- H-passivated Si(100)-2×1 surface (one H per dimer atom) relative to amorphous SiO₂ with 4.1 OH groups per nm², initial uptake of (cyclopentadienyl)trimethoxohafnium with no inhibitor, at 10 Pa precursor: transition-state theory on optB88-vdW//r2SCAN+rVV10 (no better than guessing on published processes) (remark: r2SCAN+rVV10 missed its lab check on sticking probabilities; first steps on ideal surfaces, not a film's selectivity; one patch of a glass that a learned potential made; the limits are for a further step that takes 1 s or no time; the slab has a lower form; this approach missed its lab check on selectivity) lower bound on log10 of the ratio of the uptake rate on H-terminated Si to that on SiO₂ at 150 °C -15.2, lower bound on log10 of the ratio of the uptake rate on H-terminated Si to that on SiO₂ at 250 °C -13.8, lower bound on log10 of the ratio of the uptake rate on H-terminated Si to that on SiO₂ at 350 °C -12.8, upper bound on log₁₀[r_uptake(H-terminated Si)/r_uptake(SiO₂)] at T = 150 °C -8.5, upper bound on log₁₀[r_uptake(H-terminated Si)/r_uptake(SiO₂)] at T = 250 °C -8.4, upper bound on log₁₀[r_uptake(H-terminated Si)/r_uptake(SiO₂)] at T = 350 °C -8.3
- gaseous Ti(C5Me5)(OMe), name: methoxo(pentamethylcyclopentadienyl)titanium: B2GP-PLYP-D3(BJ)//ωB97X-D3(BJ) (remark: not checked against measurements; a ground state's spin is unsure; spin-contaminated; an electronic state is unsure; more diffuse functions might bind the anion more) adiabatic EA -0.08 eV, vertical photodetachment energy of the anion -0.09 eV
- the reaction MoCl5(g) + 13/12 Si3H8(g) → MoSi2(s) + 5/4 SiCl4(g) + 13/3 H2(g): optB88-vdW//rev-vdW-DF2 (remark: this method missed its lab check, putting depositions too far uphill) electronic energy of reaction -4.64 eV, Gibbs free energy of reaction at 200 °C and 1 bar partial pressure of each gas -6.18 eV, Gibbs free energy of reaction at 300 °C and 1 bar partial pressure of each gas -6.46 eV, Gibbs free energy of reaction at 400 °C and 1 bar partial pressure of each gas -6.75 eV
- regular Si-O bond near the interface of SiO2 on Si0.75Ge0.25(001) strained to Si, 0.6 Å into the Si0.75Ge0.25 from interface 1, total charge 0, reaction: Si-O + H2 → Si-H + H-O: r2SCAN+rVV10 (remark: one path at one site in one model; the reactants have a lower arrangement; not checked against measurements) formation energy of the initial state from the neutral site and gas-phase H₂ 0.12 eV
- a free-standing (011) film of 8 cation layers cut from monoclinic (P21/c) HfO2, with 2 H2O taken up on each face per 37 Å² cell: r2SCAN on r2SCAN+rVV10 geometries (remark: the same calculation in r2SCAN+rVV10 missed its lab check) surface energy γ (mean of both faces, relative to the crystal and free H2O at 0 K) 0.15 J m-2, E_ads per H₂O on the clean slab (negative if exothermic) -1.860 eV
- pristine (1̄11) facet of m-ZrO₂, C atom (in C2H6N; bonded to 3 H and N; C-N 1.44 Å) of reacted Zr(NMe2)4 (split into C6H18N3Zr (on O and Zr) and C2H6N (on Zr)), coverage = 0.75/nm2: PBEsol ΔSCF on r2SCAN+rVV10 geometries (remark: its lab check passed, but had no case like this; other products may be lower) C 1s core-electron binding energy (CEBE) from the adsorbate-free substrate's vacuum level on a scale anchored to one measured line 290.06 eV
- reaction Co(iPr-dad)2* → Co(CH3CH(CH3)NCHCNCH(CH3)CH3)(iPr-dad)* + H* on Co/Si-terminated CoSi(100), iPr-dad: 1,4-diisopropyl-1,4-diazabutadiene: rev-vdW-DF2 breaking C-H bond distance at the TS 1.79 Å, imaginary frequency of the transition state (magnitude, rigid slab) 452 cm^-1, total net Bader charge of the adsorbed species in the TS geometry -0.26 e, change in forward activation energy on including zero-point energy -0.18 eV
- C54 titanium disilicide (Fddd), migration of the P_Si–v_Si pair, path: the lowest for long-range travel along one line: DFT (r2SCAN) (remark: a rival form or path lies close; not checked against measurements) lowest principal value of the elastic dipole difference, saddle point minus orientation-averaged ground state (positive = expansive) -2.8 eV, second-largest eigenvalue of the migration dipole tensor P_sad − ⟨Pgs⟩, ground state averaged over its orientations, positive sign for dilation 2.6 eV, max. principal value of the migration dipole tensor, transition state minus orientational average of the ground state (> 0 for expansion) 6.3 eV
- RhCl(PF₃)* dissociation into RhCl* and PF₃* on I-precovered Rh(111) (4.0 I/nm²), 1.01 nm² surface supercell: RPBE//rev-vdW-DF2 (remark: the barrier may be too high, as the path starts above the reactants' lowest state) reaction barrier measured from the adsorbed reactant 1.48 eV, reverse barrier referenced to the products adsorbed separately 1.40 eV, transition-state destabilisation relative to the clean surface, both energies referenced to the gas (positive = less stable) 1.40 eV
- the gas-phase dissociation MoCpH(CO) → MoH(CO) + Cp: B2GP-PLYP-D3(BJ)//ωB97X-D3(BJ) (remark: not checked against measurements) bond strength (BDE, 0 K) 4.45 eV
- TiCl₄* + AlH₃* -> AlH₃Cl* + TiCl₃* on γ-TiAl(110) with Al termination: RPBE//rev-vdW-DF2 activation energy Ea (reference: reactants adsorbed separately) 0.50 eV
- Mo(110)-(2×1)-O (θ = 1/2, 3-fold hollow sites), surface Mo atom (bonded to O and 10 Mo, and to O of the adsorbate; 1.1 Å below the adsorbate-free surface's top heavy atom; one of 2 alike) beside intact adsorbed OH, coverage = 0.89/nm2: RPBE ΔSCF on r2SCAN+rVV10 geometries Mo 3d5/2 XPS peak position on a Fermi-referenced binding-energy scale calibrated with one measured line 228.10 eV, Mo 3d5/2 BE shift from the substrate signal 0.20 eV
- amorphous InGaZnO_x (In/Ga/Zn molar ratio 1/3/2), Ga atom (bonded to 4 O and 1 H; to 4 O without the defect; 1.80 Å from the defect) at interstitial H (charge -1; as H on metal; nearest metals Zn at 1.6 Å, Ga at 1.8 Å, Zn at 2.8 Å, Zn at 2.9 Å and Ga at 2.9 Å): HSE06 on r2SCAN geometries (remark: such values missed their lab check; a learned potential made the glass; usually not the lowest form at this charge) quadrupole interaction constant C_Q of the ⁷¹Ga nucleus -13.9 MHz
- Si(001) surface with a 2×1 surface unit cell and H termination, reaction Si3H8(g) + H* → SiH3* + Si2H6(g) (exchange with a surface group; the molecule's Si atom gives one of its own H atoms to the leaving group, and takes the surface's) at a surface Ge atom next to Ge, surface cell area 2.36 nm²: RPBE//r2SCAN+rVV10 (remark: not checked against measurements) activation barrier relative to the adsorbed state 1.57 eV, ΔETS with reactants at infinite separation as reference 2.02 eV, ΔE‡_rev (adsorbed products) 1.97 eV, maximum uphill energy along the full pathway through desorption, from any state to any later one 2.02 eV
- initially clean W(110) after adsorption of 28.3 H atoms per nm², reaction 1/2 H2(g) → H(surface), surface unit cell of 0.85 nm²: r2SCAN+rVV10 (remark: this method missed its lab check) average reaction energy from zero to this coverage -0.42 eV, mean reaction energy between 21.2 nm⁻² and this coverage 0.16 eV
- transition state of the gas-phase oxygen transfer MoO2F2 + CO → MoOF2 + CO2, singlet pathway: ωB97X-D3(BJ) imag. freq. (abs. value) 551 cm^-1, additional inter-reactant Mo–C bond distance 2.07 Å, Mo-C MBO (additional reactant–reactant bond) 0.68, total Hirshfeld charge of the reactant 1 fragment 0.00 e